{"formula": "Li2GaPTe", "case": "(110) film, about 10 Å thick (on the ordered crystal's own axes), with Ag for the outermost Li", "xc": "PBE", "work function [eV]": 4.7}
{"formula": "Si2CGe", "sg": "#156", "case": "neutral Si-site vacancy (VSi) (site 5 of 6), 36-site supercell", "xc": "PBEsol", "largest shift of a host atom [Å]": 0.460}
{"formula": "Mn2Fe3(010) slab", "sg": "#69", "case": "slab thickness = 5.9 Å", "xc": "PBEsol", "remark": "doubtful", "work function [eV]": 5.0}
{"formula": "SrNiO2", "sg": "#63", "xc": "HSE06", "net moment [μB/atom]": 0.0}
{"formula": "KScSTe(11-20) slab", "sg": "#160", "case": "slab thickness = 8.1 Å", "xc": "PBEsol", "remark": "doubtful: it includes the strain energy of another functional's geometry", "surface energy [J/m2]": 0.4}
{"formula": "LiBe2PbGe", "sg": "#129", "case": "As-for-Ge substitution (AsGe), on 1 of 6 sublattice sites", "xc": "PBE", "substitution energy [eV]": -0.1}
{"formula": "NaMgP", "sg": "#36", "xc": "HSE03", "calculated band gap [eV]": 1.4}
{"formula": "Au9HgSn2(100) slab", "sg": "#5", "case": "slab thickness = 13.1 Å", "xc": "PBE+D3(BJ)", "density of states within about 0.2 eV of the Fermi level [states/eV per atom]": 0.301}
{"formula": "B1 CaSe(001) slab", "case": "slab thickness = 14.7 Å", "xc": "SevenNet-0 (machine-learned potential)", "surface energy [J/m2]": 0.3}
{"formula": "Al3PAs2(11-20) slab", "sg": "#156", "case": "slab thickness = 8.0 Å", "xc": "SCAN", "ionization energy [eV]": 5.8}
{"formula": "α-ThSi2-type LaSi2", "sg": "I41/amd", "case": "Ga substituting for Si, 1 in 20", "xc": "PBEsol", "substitution energy [eV]": -0.1}
{"formula": "BAl2P2As", "sg": "Imm2", "case": "(100) surface, 9.2 Å film", "xc": "PBE", "calculated band gap [eV]": 0.9}
{"formula": "SnZnS2", "sg": "R3m", "case": "sheet, 1 layer", "xc": "rev-vdW-DF2", "calculated smallest direct gap [eV]": 1.861}
{"formula": "TaSi3C2Ge2(11-20) slab", "sg": "#156", "case": "slab thickness = 6.7 Å", "xc": "MACE-MPA-0 (machine-learned potential)", "surface energy [J/m2]": 0.9}
{"formula": "LaY2N3", "sg": "#164", "case": "C-for-N substitution (CN) (next to 3 La and 3 Y), on 1 of 12 sublattice sites", "xc": "PBEsol", "net spin moment of the cell [μB]": 0.982, "largest spin moment on one atom [μB]": 0.446}
{"formula": "WMoS2Te2", "sg": "#187", "case": "Cl-for-S substitution (ClS), on 1 of 8 sublattice sites", "xc": "rev-vdW-DF2", "substitution energy [eV]": 0.9}
{"formula": "PdNiGaAs", "sg": "#31", "xc": "r²SCAN+rVV10", "density of states within about 0.2 eV of the Fermi level [states/eV per atom]": 0.298}
{"formula": "NbPS(001) slab", "sg": "#71", "case": "slab thickness = 12.0 Å", "xc": "r2SCAN", "work function [eV]": 5.2}
{"formula": "NiTi2", "sg": "Fm-3m", "case": "(111) surface, 6.8 Å film", "xc": "PBE", "work function [eV]": 3.0}
{"formula": "ordered Si0.75Ge0.25O2", "sg": "#65", "case": "Al-for-Si substitution (AlSi) (site 2 of 2), on 1 of 6 sublattice sites", "xc": "LDA", "remark": "doubtful: it includes the strain energy of another functional's geometry", "substitution energy [eV]": 1.1}
{"formula": "K2Se", "sg": "I4/mmm", "case": "neutral Se-on-K antisite, under +1.5% of biaxial strain in the (001) plane, 24-atom cell", "xc": "LDA", "net spin moment of the cell [μB]": 1, "largest spin moment on one atom [μB]": 0.445}
{"formula": "HfZr4C2N3", "sg": "Cm", "case": "neutral N vacancy (site 3 of 3), 30-atom cell", "xc": "r2SCAN", "density of states within about 0.4 eV of the Fermi level [states/eV per atom]": 0.244}
{"formula": "Ta2TiC3", "sg": "Immm", "case": "(001) surface, 14.0 Å film", "xc": "r2SCAN", "work function [eV]": 4.0}
{"formula": "MoGe2(100) slab", "sg": "#62", "case": "slab thickness = 9.5 Å", "xc": "PET-MAD-S 1.6 (machine-learned potential)", "surface energy [J/m2]": 1.7}